{"compound": "a-GaZnO (Ga:Zn = 1:1)", "system": "O atom (bonded to 1 Ga and 3 Zn at 1.82 to 2.25 Å), pristine, quenched model 7", "method": "LAK on r2SCAN geometries", "remark": "such values missed their lab check; a learned potential made the glass", "nuclear quadrupole coupling constant C_Q of ¹⁷O [MHz]": -3.33}
{"compound": "capacitor at V = 0 (film: wurtzite Al₀.₆₇Sc₀.₃₃N (0001), both electrodes: TiN (111) with Ti termination)", "system": "8 cation planes thick, ordered alloy with zigzag chains of the rarer cation, rock-salt TiN strained to fit the film, abrupt single-domain model, with Ta in place of the metal of the electrode's first plane at its top interface, polarized toward the top interface, planes counted from the interface that the polarization points away from", "method": "r2SCAN+rVV10", "remark": "not checked against measurements; the electrode is strained by up to 5.6%", "avg. cation Bader charge, cation plane no. 1 [e]": 2.14, "avg. cation Bader charge, cation plane no. 2 [e]": 2.23, "avg. cation Bader charge, cation plane no. 3 [e]": 2.23, "avg. cation Bader charge, cation plane no. 4 [e]": 2.23, "avg. cation Bader charge, cation plane no. 5 [e]": 2.23, "avg. cation Bader charge, cation plane no. 6 [e]": 2.23}
{"compound": "gas-phase dissociative electron attachment e⁻ + Co(NMe2)2 → Co(NMe2) + NMe2⁻", "method": "CCSD(T)//ωB97X-D3(BJ)", "remark": "not checked against measurements; a ground state's spin is unsure", "thermodynamic threshold (T = 0 K) [eV]": 2.64}
{"compound": "amorphous In-Ga-Zn oxide (In:Ga:Zn = 2:3:1)", "system": "O atom (bonded to 1 In and 2 Ga; 3.91 Å from the defect) at interstitial H (charge -1; as a hydroxyl; nearest metals Zn at 2.4 Å, Zn at 2.5 Å, In at 2.6 Å, Ga at 2.9 Å and Ga at 3.3 Å)", "method": "r²SCAN", "remark": "not checked against measurements; a learned potential made the glass; metals trap two of the electrons, and in HSE06 such forms are almost never as stable as charge +1; includes a lasting rearrangement of the glass; without the cell's charged background, about 0.2 eV higher per unit of positive charge; with the core hole its sign may differ", "ΔEB(O 1s, initial state) with respect to the pristine-film O average [eV]": 0.41, "initial-state contribution to the O 1s binding energy shift, referenced to the same atom with no defect present [eV]": -0.05}
{"compound": "silylation channel of the gas-phase MoBr₄ + SiHCl₃ reaction leading to Mo(SiCl₃)Br₃ + HBr", "method": "ωB97M-V//ωB97X-D3(BJ)", "remark": "not checked against measurements", "ΔrH(298 K) [kJ mol⁻¹]": 75.4, "reaction Gibbs energy ΔrG at 100 °C and 1 bar [kJ mol⁻¹]": 82.1, "reaction Gibbs energy ΔrG at 200 °C and 1 bar [kJ mol⁻¹]": 84.6, "reaction Gibbs energy ΔrG at 300 °C and 1 bar [kJ mol⁻¹]": 87.1, "reaction Gibbs energy ΔrG at 400 °C and 1 bar [kJ mol⁻¹]": 89.6}
{"compound": "the reaction CH2CH* → CH2C* + H* on Al-terminated Ni2Al3(10-11)", "method": "rev-vdW-DF2", "C-H bond length in the transition state (breaking bond) [Å]": 1.74, "ν‡ (magnitude of the imaginary frequency, fixed slab) [cm^-1]": 849, "net charge on the adsorbate at the saddle point (Bader partitioning) [e]": -2.48, "ZPE difference between transition state and initial state [eV]": -0.11}
{"compound": "HfO₂/SiO₂ on strained Si₀.₇₅Ge₀.₂₅(001) with the in-plane lattice constant of Si", "system": "O atom (bonded to 2 Si at 1.61 to 1.62 Å with an angle of 142°; 4.8 Å from the defect's centre; 1.1 Å into the amorphous SiO2 from the Si0.75Ge0.25/SiO2 interface at the channel's upper face) at a Si vacancy with added 3 H (charge +1; 2.9 Å into the Si0.75Ge0.25 from the Si0.75Ge0.25/SiO2 interface at the channel's upper face) in a stack", "method": "HSE", "remark": "one small model of the interface; the alloy is an ordered stand-in", "IAO atomic charge of oxygen in the electronic ground state [e]": -0.90}
{"compound": "NbAl₃ (niobium trialuminide)", "space_group": "I4/mmm, #139", "system": "Heᵢ migration, at the highest-energy saddle point for 3D diffusion, He coordinated by 1 Nb and 2 Al", "method": "r²SCAN", "nearest He–Nb separation [Å]": 1.72, "nearest He–Al separation [Å]": 1.99, "shortest distance from He to any Nb site of the undistorted host lattice [Å]": 1.48, "jump length of He [Å]": 2.37}
{"compound": "interstitial Si near the interface of HfO2/SiO2 on Si(001)", "system": "2.5 Å into the amorphous HfO2 from interface 2, the first interface of SiO2 with HfO2, bonded to 1 Hf + 3 O at charge +2, bonded to 1 Hf + 3 O at charge 0", "method": "HISS", "remark": "one site in one model; one charge is only metastable; the glass itself may hold the carrier; includes a wider rearrangement of the stack; not converged with the cell's size; the same calculation in HSE06 missed its lab check", "+2/+1 CTL with respect to the VBM of Si [eV]": 1.81}
{"compound": "the reaction MoO2Br2(g) + 8/3 SiH3CH3(g) → MoSi2(s) + 2/3 SiBr3CH3(g) + 2 CO(g) + 7 H2(g)", "method": "rev-vdW-DF2", "remark": "this method missed its lab check, putting depositions too far uphill", "ΔE_elec of reaction [eV]": 2.17, "Gibbs free energy of reaction at 200 °C and 1 bar partial pressure of each gas [eV]": -1.73, "Gibbs free energy of reaction at 300 °C and 1 bar partial pressure of each gas [eV]": -2.38, "Gibbs free energy of reaction at 400 °C and 1 bar partial pressure of each gas [eV]": -3.06}
{"compound": "aq. HO₂⁻ oxidation of SiH₃-SnH₃ (Si-Sn bond, cluster model for SiGeSn)", "system": "3 additional explicit water molecules, 1 M etchant, stepwise oxidation", "method": "ωB97M-V/SMD//B3LYP-D4", "remark": "this method missed its lab check", "Gibbs free energy of the first intermediate (adduct) relative to the separated reactants at 25 °C [kJ mol⁻¹]": 18.3, "relative free energy of the bond-cleaved second intermediate bearing a new group on its center (25 °C, sum of isolated reactants set to zero) [kJ mol⁻¹]": -8.7, "Gibbs energy of the third transition state relative to the separated reactants (Sn-O forming and O-O breaking, 25 °C) [kJ mol⁻¹]": 27.0}
{"compound": "cluster of 3 tantalum atoms on bare NiSi(010), Pnma setting with b the shortest axis", "system": "energetically lowest form found, including reactive binding to the surface", "method": "r2SCAN+rVV10", "remark": "this method missed its lab check; may include a change of the surface itself; it reacts with the surface, and a lower structure may well be missing; the thin slab distorts; the surface is metastable, as it has a lower form", "island binding energy per atom with respect to well-separated adatoms (> 0 if bound) [eV]": 0.30}
{"compound": "wurtzite ZnO", "space_group": "P63mc", "system": "As on O's site, net spin 0 μB at charge +5 and 1 μB at charge +4, in a metastable form at charge +5", "method": "HISS + one-dimensional multiphonon theory with HSE06 coupling", "remark": "it has rearranged away from the named sites; one charge is never the lowest (negative U); the same atoms are lower as another defect; an unsure charge correction; one vibration describes it poorly; from an extrapolated curve; other routes probably dominate; such values missed their lab check badly, and real capture can be far faster", "direct multiphonon-emission cross section for conduction-band electron capture at 300 K, q = +5 [cm²]": 9.5e-15}
{"compound": "bixbyite scandium oxide", "system": "Nb(Sc), substitutional site 8a, coordination number 6 with O ligands, mean bond length at the site 2.12 Å", "method": "r²SCAN", "Bader charge on Nb for defect charge state q = +2 [e]": 2.90, "Bader charge on Nb for defect charge state q = +1 [e]": 2.50, "Bader charge on Nb for defect charge state q = 0 [e]": 2.07, "Bader charge on Nb for defect charge state q = -1 [e]": 1.66, "Bader charge on Nb for defect charge state q = -2 [e]": 1.39}
{"compound": "Ta at the coincidence interface of Cu(001) with TiN(001)", "system": "substituting on the most open Cu site, one solute atom per 0.83 nm², matched at 13:9 surface cells, rotated by 33.7°, TiN strained by 1.5% and 1.5%", "method": "r²SCAN", "remark": "not checked against measurements; an idealized interface, with no sites tried inside the TiN", "segregation energy ΔE_seg from a bulk Cu substitutional site (negative if bound) [eV]": -1.08}
{"compound": "Cu (copper)", "space_group": "Fm-3m, #225", "system": "Mn-S complex formed by replacing two Cu atoms with one Mn and one S, supercell with 108 lattice sites", "method": "r²SCAN", "remark": "not checked against measurements; only an order of magnitude, with no vibrational entropy", "log₁₀ Keq for the pairing reaction X + Y ⇌ XY at 100 °C (dilute limit, concentrations normalized per host atom)": 2.6, "log₁₀ Keq for the pairing reaction X + Y ⇌ XY at 400 °C (dilute limit, concentrations normalized per host atom)": 2.0}
{"compound": "(0001)-oriented β-Si₃N₄ with 6.0 OH and 6.0 NH surface species per nm²", "system": "band of the antisymmetric deformation of CH3 bonded to Si (6 modes per cell) at the reacting site after the step O-H* + SiMe3(NMe2) → O-SiMe3* + HNMe2, cell covering 1.5 square nanometres", "method": "rev-vdW-DF2", "remark": "such values missed their lab check in r2SCAN+rVV10; the product may have lower forms", "mean harmonic wavenumber weighted by IR intensity [cm^-1]": 1416}
{"compound": "O vacancy with added H and F near the interface of amorphous HfO₂ on amorphous SiO₂", "system": "0.3 Å deep in a-HfO₂, measured from interface 1", "method": "r²SCAN", "remark": "one site in one model; shallow levels aren't counted", "equilibrium charge state for EF = E_VBM of a-HfO₂ [e]": 2, "q at EF = E_CBM of amorphous HfO₂ [e]": -2}
{"compound": "YAG (YAG)", "space_group": "Ia-3d, #230", "system": "Bi(Y)", "method": "HSE", "closest bismuth–oxygen distance, charge state +2 [Å]": 2.19, "Δr(Bi) from the lattice site, q = +2 [Å]": 0.00, "closest bismuth–oxygen distance, charge state +1 [Å]": 2.28, "Δr(Bi) from the lattice site, q = +1 [Å]": 0.00, "closest bismuth–oxygen distance, charge state 0 [Å]": 2.38, "Δr(Bi) from the lattice site, q = 0 [Å]": 0.00}
{"compound": "N-doped Σ3(110) twist grain boundary in bcc tungsten", "system": "one segregated atom for every 0.85 nm² of boundary", "method": "GGA-PBEsol", "remark": "the same calculation in r2SCAN missed its lab check", "minimum segregation energy over all sites, relative to an interstitial site in bulk W (negative if bound) [eV]": -1.67}
{"compound": "a-InGaO (In:Ga = 1:5)", "system": "Ga atom (bonded to 5 O; 3.06 Å from the defect) at an O vacancy holding one H (charge +1; as H on metal; the missing O was bonded to 1 In and 2 Ga; nearest metals Ga at 2.0 Å, In at 2.1 Å, Ga at 3.0 Å, Ga at 3.1 Å and Ga at 3.6 Å)", "method": "LAK on r2SCAN geometries", "remark": "such values missed their lab check; a learned potential made the glass", "gallium-71 quadrupolar coupling C_Q [MHz]": -22.5}
{"compound": "N₂ on the methylcyclopentadienyl-modified Ru(0001) slab (initial MeCp surface density 1.9 per nm²)", "system": "1.59 nm² of surface per periodic cell", "method": "rev-vdW-DF2", "remark": "this method missed its lab check on clean surfaces", "adsorption energy, with more negative values meaning stronger binding [eV]": -0.83}
{"compound": "the reaction CF2O* → CFO* + F* on Ir(100)", "method": "r2SCAN+rVV10//rev-vdW-DF2", "remark": "not checked against measurements", "reaction energy with each species adsorbed separately [eV]": -1.00}
{"compound": "tungstenite (tungsten disulfide)", "space_group": "P6₃/mmc, #194", "system": "nearest-neighbor N(S)–Nb(W) pair, 2H polytype, at the measured lattice, charge 0, atom: N with 2 W at 2.00 Å and 1 Nb at 2.03 Å, part of the defect", "method": "r²SCAN", "ground-state partial charge on nitrogen from Bader analysis [e]": -1.21}